Calculated properties

cesium acetylide (space group P6̄2m) was studied in r2SCAN, where its electron density of states mass equals 0.77 m_e, its effective density of conduction states at 300 K equals 1.7e+19 per cm³, its distance to the next conduction band equals 0.00 eV, its hole mass equals 2.5 m_e, its hole density of states mass equals 3.0 m_e and its effective density of valence states at 300 K equals 1.3e+20 per cm³.

Within r2SCAN, PON (space group P32) is found to have an electron density of states mass of 5.9 m_e, an effective density of conduction states at 300 K of 3.6e+20 per cm³, a distance to the next conduction band of 0.08 eV, a hole mass of 3.2 m_e, a hole density of states mass of 8.0 m_e and an effective density of valence states at 300 K of 5.6e+20 per cm³.

Rb₂AuSbS₄ (space group Pbcm) was studied in r2SCAN+rVV10, where its electron density of states mass equals 0.74 m_e, its effective density of conduction states at 300 K equals 1.6e+19 per cm³, its distance to the next conduction band equals 0.00 eV, its hole mass equals 0.88 m_e, its hole density of states mass equals 2.4 m_e and its effective density of valence states at 300 K equals 9.6e+19 per cm³.

Within r2SCAN+rVV10, Tl₄InCl₅ (space group I4) is found to have an electron density of states mass of 1.2 m_e, an effective density of conduction states at 300 K of 3.4e+19 per cm³, a distance to the next conduction band of 0.59 eV, a hole mass of 1.5 m_e, a hole density of states mass of 4.4 m_e and an effective density of valence states at 300 K of 2.3e+20 per cm³.